Computed values

MgZr4N6 in C2/m, temperature: 300
functional: r2SCAN
lattice thermal conductivity along [001] at 300 K obtained by solving the BTE with r2SCAN force constants: 7.24 W m-1 K-1

FePdPtScO$_{6}$ in #66
functional: r2SCAN+U
volumetric mass density: 7.37 g/cm³